low-density amorphous InGaZnO4 (4.75 g/cm³), interstitial H (charge 0; as H on metal; nearest metals In at 1.8 Å, Ga at 3.0 Å, Ga at 3.6 Å, Zn at 3.6 Å and Zn at 4.3 Å) | HSE06 on r2SCAN geometries (remark: not checked against measurements; a learned potential made the glass; the structure isn't a minimum in HSE06; this form is never the stable one in HSE06) | root-mean-square width of the entire electron spin resonance spectrum arising from indium, gallium and hydrogen hyperfine interactions: 99.3 mT | RMS field spread σB of the whole In, Ga and H EPR hyperfine pattern about its center of gravity (largest single-nucleus contribution excluded): 19.0 mT | normalized participation ratio of the spin density (~170-atom cell): 0.023